First-principles data

r²SCAN+rVV10 run on hydroxylated α-cristobalite SiO2(101) (4.9 OH/nm², single silanols), etch step (*O)2GeF2 + H2O(g) → (*O)GeF2(OH) + *OH (H2O breaking the Ge-O back bond; once the site has reacted with 1 HF; Ge in place of the reacting Si atom), computational cell spanning 1.63 nm² in the surface plane (remark: charges from the smooth valence density) finished: Bader charge Q_B (reacting Ge, TS) = 2.64 e, Bader charge Q_B (reacting H, TS) = 0.65 e
r²SCAN+rVV10 run on β-Si3N4(0001) with a mixed termination of 6.0 NH2 nm⁻² and 6.0 NH nm⁻², etch step (*N)2(*NH)GeF + H2O(g) → (*N)2GeF(OH)···*NH2 (H2O adding across the Ge-N back bond (to *NH); Ge in place of the reacting Si atom), computational cell spanning 1.50 nm² in the surface plane (remark: charges from the smooth valence density) finished: Bader charge Q_B (reacting Ge, TS) = 2.31 e, Bader charge Q_B (reacting N, TS) = -1.77 e, Bader charge Q_B (reacting O, TS) = -1.29 e, Bader charge Q_B (reacting H, TS) = 0.57 e